## gas-phase dissociation In(allyl)Me → InMe + allyl
CCSD(T)//ωB97X-D3(BJ) results
remark: not checked against measurements
BDE(0 K): 0.51 eV

## OH-covered monoclinic HfO2(-111) (2.3 terminal OH nm⁻², 2.3 bridging OH nm⁻²), band of the O-H stretch of OH bonded to Hf (2 modes per cell) at the reacting site before the step Mo(CO)6 → Mo(CO)5* + CO, 1.3 nm² cell
DFT-PBEsol results
mean internuclear distance r of the bonds taking part in the stretch: 0.972 Å

## amorphous In-Ga-Zn-O (In:Ga:Zn = 3:1:2), Zn atom (bonded to 4 O at 1.97 to 2.05 Å), defect-free, quenched sample 2
HSE06 on r2SCAN geometries results
remark: such values missed their lab check; a learned potential made the glass
⁶⁷Zn C_Q: 16.6 MHz

## F_O defect in a-Ga-Zn-O (Ga/Zn = 5/1), at an O site originally bonded to Ga at 1.79 Å, Ga at 1.88 Å, Ga at 1.91 Å
HISS results
remark: a learned potential made the glass; not checked against measurements; one site in one model
(1+/1-) thermodynamic transition level below the conduction band edge: 0.96 eV

## Si-for-Hf substitution at the (100)-plane 180° ferroelectric domain wall in o-phase (Pca2_1) HfO2, with the tetragonal pattern kept and the polar layers in register, charge 0, defect at (0, 0, 0) of the non-polar parent's cell, one defect per 51 Å² of wall
LDA on r2SCAN+rVV10 geometries results
remark: not checked against measurements
magnitude of ΔE between the domains on either side of the wall: 0.005 eV

## Mo3Al (space group Pm-3n), Cl trapped at a vacancy of Al, Cl next to 11 Mo
PBEsol on rescaled r2SCAN geometries results
remark: not checked against measurements
binding energy E_b between the vacancy and the Cl interstitial (zero-point vibrations omitted, positive if binding is favourable): 5.61 eV
energy released when the vacancy captures an interstitial Cl atom (positive if exothermic, with r²SCAN zero-point correction): 5.65 eV

## Al(acac)I* → AlI* + acac* on the Al/Ir-terminated IrAl(110) surface, acac: acetylacetonate
r2SCAN+rVV10//rev-vdW-DF2 results
remark: this method puts whole depositions too far uphill
energy of reaction with all species adsorbed separately: 0.94 eV

## the 180° domain wall on (31-40) in wurtzite GaN, an IDB* with a kink every 3½ cells, whose step moves those kinks, at -3% biaxial strain across the polar axis
r2SCAN+rVV10 results
mean bond length d_av of Ga away from the domain wall: 1.915 Å
Ga mean bond length (domain wall): 1.906 Å
mean bond length l_av of Ga at the top of the barrier to domain-wall motion: 1.904 Å

## AlH3(N(CH3)3) adsorbed on Al/Ni-terminated NiAl(110) precovered with 3.7 (Cp) per nm², 1.64 nm² cell
r2SCAN+rVV10//rev-vdW-DF2 results
remark: the same calculation in rev-vdW-DF2 missed its lab check on clean surfaces
E_ads (negative if bound): -1.16 eV

## CH2CHCH2O adsorbate on Cu(111)
optB88-vdW//rev-vdW-DF2 results
remark: the same calculation in rev-vdW-DF2 missed its lab check
reaction energy to form it from the gases CH4, H2O and H2: 3.25 eV

## gas-phase dissociative ionization e⁻ + SiH(NHtBu) → SiH⁺ + NHtBu + 2 e⁻
PBE0-D3(BJ)//ωB97X-D3(BJ) results
remark: not checked against measurements
thermochemical threshold at 0 K: 12.29 eV

## (111) copper dialuminide surface (space group I4/mcm, no. 140), outer planes as cut: Cu2/Al/Al2/Al at depths of 0.0/0.2/0.8/1.4 Å, axes: 6.0 × 6.0 × 4.9 Å
optB88-vdW//rev-vdW-DF2 results
remark: not checked against measurements
vacuum work function: 4.54 eV

## amorphous indium-zinc oxide (1:5 In:Zn), In atom (bonded to 5 O at 2.13 to 2.30 Å), defect-free, quenched sample 2
HSE06 on r2SCAN geometries results
remark: such values missed their lab check, which had only other elements; a learned potential made the glass
QCC C_Q for In-115: 248 MHz

## the reaction Ir(CH2CHCH2)(CO)3(g) → Ir(s) + 13/4 C(s) + 3/2 CO2(g) + 5/4 CH4(g)
optB88-vdW//rev-vdW-DF2 results
remark: this method missed its lab check, putting depositions too far uphill
electronic energy change of the reaction, ΔE: -3.45 eV
reaction Gibbs energy at 200 °C with all gaseous species at partial pressures of 1 bar: -4.14 eV
reaction Gibbs energy at 300 °C with all gaseous species at partial pressures of 1 bar: -4.28 eV
reaction Gibbs energy at 400 °C with all gaseous species at partial pressures of 1 bar: -4.41 eV

## amorphous indium-gallium oxide (2:1 In:Ga), O atom (bonded to 1 In and 2 Ga at 1.83 to 2.17 Å), defect-free, quenched sample 1
HSE06 on r2SCAN geometries results
remark: such values missed their lab check; a learned potential made the glass
NQCC C_Q for ¹⁷O: 6.06 MHz

## CaZn5 (space group P6/mmm)
TASK results
remark: not checked against measurements
ρ₀λ product along a (constant mean free path approximation): 12.8 ×10⁻¹⁶ Ω m²
ρ₀λ product along c (constant mean free path approximation): 11.2 ×10⁻¹⁶ Ω m²
directionally averaged resistivity–mean free path product, constant-λ approximation: 12.2 ×10⁻¹⁶ Ω m²

## c-silicon, niobium substitutional, charge -1, spin 1, about Td symmetry, nucleus: Nb with 4 Si at 2.50 Å, part of the defect and with the most spin
DFT-HSE06 results
remark: not checked against measurements
⁹³Nb quadrupolar coupling constant (C_Q): 0.00 MHz

## CH3F adsorbed on Ru/Si-terminated CsCl-type RuSi(110)
detailed balance with unit sticking on r2SCAN+rVV10//rev-vdW-DF2 results
remark: the same calculation in rev-vdW-DF2 missed its lab check on binding energies
desorption rate constant at 200 °C, log10(k/s⁻¹): 11.5
desorption rate constant at 300 °C, log10(k/s⁻¹): 11.8
desorption rate constant at 400 °C, log10(k/s⁻¹): 12.1

## the gas-phase dissociative electron attachment e⁻ + GeH2MeCl → GeH2Me⁻ + Cl
B2GP-PLYP-D3(BJ)//ωB97X-D3(BJ) results
remark: not checked against measurements
thermochemical threshold at 0 K: 2.91 eV

## interstitial O in a non-crystalline In-Ga-Zn mixed oxide (In:Ga:Zn = 1:4:1 by moles of metal), at a site where it rests at charge 0 as a peroxide ion, with O bonded to Ga at 1.92 Å, Ga at 1.95 Å, and O bonded to Zn at 2.07 Å, In at 2.25 Å
DFT-r2SCAN results
remark: a learned potential made the glass; not checked against measurements, and a related check on crystals missed; one site in one model
(0/2-) thermodynamic transition level above the valence band edge: 0.90 eV

## a-InGaZnO4 model prepared by cooling at 270 K/ps, Ga atom (bonded to 4 O; 3.70 Å from the defect) at an O vacancy (charge +2; the missing O was bonded to 1 Ga and 2 Zn; nearest metals Ga at 2.0 Å, Ga at 3.0 Å, Zn at 3.0 Å, Zn at 3.0 Å and Ga at 3.1 Å)
LAK on r2SCAN geometries results
remark: such values missed their lab check; a learned potential made the glass; includes a lasting rearrangement of the glass
⁷¹Ga quadrupolar coupling constant C_Q: -21.3 MHz

## reaction PhMe* → cyclo[C(CH2)CHCHCHCHCH]* + H* on Mo(110)
r2SCAN+rVV10//rev-vdW-DF2 results
remark: not checked against measurements
energy of reaction with all species adsorbed separately: -0.92 eV

## 4H hexagonal SrTiO3, stress-free, space group Cmc21
HSE06 on r2SCAN+rVV10 geometries results
remark: not checked against measurements; the 4H hexagonal cell's phonons weren't tested
calculated band gap: 3.94 eV

## neutral N atom interacting with a second neutral N atom in vacuum, lowest electronic state found
scalar-relativistic r2SCAN results
energy difference ΔE between the second-lowest and lowest electronic configurations found at a separation of 0.3 Å: 0.14 eV
energy difference ΔE between the second-lowest and lowest electronic configurations found at a separation of 0.35 Å: 0.26 eV
energy difference ΔE between the second-lowest and lowest electronic configurations found at a separation of 0.4 Å: 0.96 eV

## reaction Ti(cyclo[CCHCHCHCH])* → Ti* + cyclo[CCHCHCHCH]* on Si-terminated C54-TiSi2(111)
harmonic transition-state theory on RPBE//rev-vdW-DF2 results
remark: the surface itself rearranges
log10 k_b (s⁻¹ per site, unit coverages) at 300 °C: 12.0

## layer-ordered wurtzite AlN with Sc on 50% of cation sites, all in every second (0001) cation layer, stress-free, Al24Sc24N48 cell
DFT-r2SCAN results
basal-plane static dielectric constant at fixed strain: 10.60
clamped static relative permittivity along the c axis: 12.14

## zinc-blende indium phosphide (space group F-43m, no. 216), erbium-for-indium substitution, neutral, 1e20 defects/cm³
r2SCAN + T-matrix and Boltzmann transport results
remark: this method missed its lab check
average phonon-defect relaxation rate 1/τ at 0.5 THz, force-constant change only: 0.085 ns⁻¹
average phonon-defect relaxation rate 1/τ at 1 THz, force-constant change only: 2.1 ns⁻¹
average phonon-defect relaxation rate 1/τ at 1.5 THz, force-constant change only: 26 ns⁻¹
average phonon-defect relaxation rate 1/τ at 2 THz, force-constant change only: 33 ns⁻¹
average phonon-defect relaxation rate 1/τ at 3 THz, force-constant change only: 9.8 ns⁻¹

## elementary step *ZnF → *Zn + *F on Ir(111)
rev-vdW-DF2 results
remark: this method missed its lab check
activation energy (E_a) relative to the adsorbed reactant state: 0.79 eV

## Cu2O(100) with a bridging OH density of 5.6 nm⁻², as a model of the native oxide on Cu, reaction CoCp(CO)2 → C7H4CoO2* + H* (by C-H scission; CoCp(CO)2 = dicarbonyl(cyclopentadienyl)cobalt), 1.43 nm² cell
rev-vdW-DF2//r2SCAN+rVV10 results
remark: not checked against measurements
energy change from isolated reactants to adsorbed products, surface annealed: -0.71 eV

## cyclo[CCHCHCHCH] adsorbed on Ni/Si-terminated NiSi(111) precovered with 13.0 Si per nm², 1.16 nm² cell
optB88-vdW//rev-vdW-DF2 results
remark: the same calculation in rev-vdW-DF2 missed its lab check on clean surfaces
formation energy relative to CH4(g) and H2(g): 5.40 eV
adsorption energy relative to that on the clean surface (positive = destabilized): 0.18 eV

## amorphous gallium-zinc oxide (1:2 Ga:Zn), O atom (neighbours Ga at 1.86 Å (which has 4 O), Zn at 2.02 Å (4 O), Zn at 2.12 Å (4 O), Ga at 2.17 Å (4 O); 2.31 Å from the defect) at interstitial H (charge -1; as H on metal; nearest metals Ga at 1.6 Å, Zn at 1.8 Å, Zn at 2.8 Å, Ga at 2.9 Å and Ga at 2.9 Å)
r2SCAN ΔSCF results
remark: not checked against measurements; a learned potential made the glass; usually not the lowest form at this charge; without the cell's charged background, about 0.2 eV higher per unit of positive charge
ΔE_B(O 1s) with respect to the pristine-film O average: -0.02 eV

## elementary step CH2* + O* → CH* + OH* on Ni(111)
rev-vdW-DF2 results
remark: this method missed its lab check
barrier height from the separately adsorbed reactants: 1.18 eV